formula, symmetry, case, theory, remark, result
IrCoGe2 (110) surface, Fm-3m, 8.5 Å thick film, r²SCAN, doubtful, spin polarisation of the electronic states near the Fermi level 1.18 %
MnPd9Au2, P4/mmm, -, LDA, doubtful, spin polarisation of the electronic states near the Fermi level 6.61 %
La2PdCu3Al4, C222, "Fe_Cu center (4-fold site), 1 out of 9", HSE, "doubtful: the run may have ended in a false, metastable or unconverged electronic or spin state", spin polarisation of the electronic states near the Fermi level -0.37 %; net magnetic moment of the simulation cell (spin only) 0.182 μB
NbRhSb, F-43m, -, r²SCAN, -, spin polarisation of the electronic states near the Fermi level 75.78 %; largest single-site spin moment (m_max) 0.773 μB